Q: What does r²SCAN on r²SCAN+rVV10 geometries give for a C atom (in C4H11NSi; bonded to 3 H and N) of the adsorbed product of the step O-SiMe2(NMe2)* + H → O-SiMe2(NMeCH2)* + H2 (earlier: SiMe2(NMe2)2 binds at O-H and loses NMe2 as HNMe2) on α-cristobalite SiO2(101) with 4.9 single silanols per nm² (coverage 0.61 per nm²) (remark: the product may have lower forms)?
A: The atoms-in-molecules (AIM) charge on C in the ground state is 0.34 e, the Bader charge of C with the core hole (hole charge included) is -0.77 e and the number of electrons gained by the adsorbate on core-hole formation from Bader analysis, which overestimates the charge transfer is 0.07.

Task: estimate the RPBE-D3//r²SCAN+rVV10 result for N2H4 on an a-HfO2 surface with an OH density of 6.7 nm⁻² (coverage 0.84 × 10¹⁴ cm⁻², molecular state) (remark: not checked against measurements; one small patch, and a learned potential made the glass).
Answer: adsorption energy (negative if bound) -1.25 eV

Q: What does r²SCAN give for an In atom (with a share of the trapped electrons; neighbours O at 2.09, 2.18, 2.26 and 2.38 Å; nearest metal In at 2.84 Å; 1.64 Å from the defect) at an O vacancy holding one H (charge -1; as H on metal; the missing O was bonded to 3 In; nearest metals In at 1.6 Å, In at 1.9 Å, In at 2.1 Å, Zn at 3.0 Å and Zn at 3.3 Å) in low-density a-InGaZnO4 (ρ = 4.75 g/cm³) (remark: a learned potential made the glass; it may ionize in a larger cell; metals trap two of the electrons, and in HSE06 such forms are almost never as stable as charge +1)?
A: The ns(defect) − ns(no defect) within the same atom's sphere is 0.12.

Task: estimate the transition-state theory on ωB97M-V//r²SCAN+rVV10 result for the reaction Si-H* + PH3 → Si-PH2* + H2 on Si(110), with one H on each top Si atom (1.25 nm² cell, gas at 10 Pa) (remark: r2SCAN+rVV10 missed its lab check on sticking probabilities; with estimated vibrations).
Answer: Arrhenius activation energy Ea with the adsorbed state as initial state, T = 250 °C 2.46 eV, base-10 logarithm of the unimolecular rate constant from the adsorbed state in s⁻¹ at 250 °C -12.8, log10 of the back-reaction rate constant in s⁻¹ at 250 °C -10.0 and log10 of the reaction probability at 250 °C -25.5

Task: estimate the r²SCAN+rVV10 result for a Cl atom (bonded to Al, and to Ru of the surface; one of 2 alike) of intact adsorbed AlCl3 on clean Ru(0001) surface (surface coverage 0.99 nm⁻²) (remark: at best metastable, as a reacted form is lower).
Answer: interatomic distance between bonded Cl and Al atoms 2.28 Å, Cl–Ru(surf) bond length 2.46 Å and height h above the top non-H atom of the adsorbate-free slab 2.5 Å

Task: estimate the rev-vdW-DF2 result for the Mo(110) surface reaction step Zn(C2H5)2F(s) + MoF4(s) → Mo(C2H5)F4(s) + Zn(C2H5)F(s), with (s) denoting an adsorbed surface species (remark: this method puts whole depositions too far uphill; a bond is so stretched that an adsorbate may be little more than its pieces).
Answer: ΔrE for separately adsorbed species 0.12 eV

Q: What does LAK ΔSCF on r²SCAN geometries give for an In atom (with a share of the trapped electrons; neighbours O at 2.27, 2.31, 2.38 and 2.49 Å; nearest metal Ga at 2.88 Å; 3.28 Å from the defect) at an O vacancy holding one H (charge -1; as H on metal; the missing O was bonded to 3 Ga and 1 Zn; nearest metals Ga at 2.0 Å, Ga at 2.2 Å, Ga at 2.4 Å, Zn at 2.4 Å and Ga at 3.0 Å) in amorphous In-Ga-Zn oxide (In:Ga:Zn = 1:3:2) (remark: not checked against measurements; a learned potential made the glass; it may ionize in a larger cell; metals trap two of the electrons, and in HSE06 such forms are almost never as stable as charge +1; includes a lasting rearrangement of the glass; without the cell's charged background, about 0.2 eV higher per unit of positive charge)?
A: The In 3d BE shift vs. mean In BE of the defect-free film is -0.70 eV.

Q: What does r²SCAN-D4//ωB97X-D3(BJ) give for gaseous GeHI3 (name: triiodogermane) (remark: not checked against measurements; probably a little low, as the bonds to iodine come out too short)?
A: The vertical first electron affinity is 1.23 eV and the vertical detachment energy (VDE) of the anion is 2.90 eV.

Q: What does RPBE//r²SCAN+rVV10 give for the etch step (*N)3Si(NH2) + HF(g) + H2O(g) → (*N)3SiF + H2O(g) + NH3(g) (HF replacing NH2, with H2O as the proton's relay) on amorphous Si3N4 slab bearing 4.3 NH2 and 4.3 NH per square nanometer of surface (scission of the 1.73 Å bond at the Si with starting Si-N bonds of 1.73, 1.73, 1.79 and 1.79 Å, in-plane cell area 1.16 nm²) (remark: r2SCAN+rVV10 missed its lab check on barriers; a higher saddle may lie on the way; its edge-sharing tetrahedra may be unusually reactive; one patch of a glass that a learned potential made; one site of one small amorphous model; the saddle covers only a later part of the step; the surface is metastable, as it has a lower form)?
A: The activation energy from the adsorbed state is 1.21 eV and the transition-state energy relative to the separated reactants is 0.20 eV.

Q: What does r²SCAN+rVV10 give for an Al adatom on Ti(0001) (remark: this method missed its lab check on barriers)?
A: The hopping diffusion barrier E_hop along the lowest-barrier direction is 0.027 eV.

Task: estimate the HSE06 on r²SCAN geometries result for a Zn atom (bonded to 4 O at 1.91 to 2.15 Å) in non-crystalline In-Zn oxide of metal composition In:Zn = 2:1 (quenched structure 1, no defects) (remark: such values missed their lab check; a learned potential made the glass).
Answer: ⁶⁷Zn NQCC (C_Q) 25.7 MHz

Task: estimate the r²SCAN+rVV10 result for Pt3 cluster adsorbed on graphene (before reaction with the surface) (remark: this method missed its lab check).
Answer: energy of the heaped or upright form less the flat-lying form -1.26 eV